According to r2SCAN meta-GGA, ZnBa₃O (1 0 0) [I4/mcm] (remark: on (100), N next to Ba, H to Ba and O, at a higher saddle than the lowest, with the bond at 1.30 Å) has an ETS for NH₃ dissociation in r2SCAN of -0.17 eV.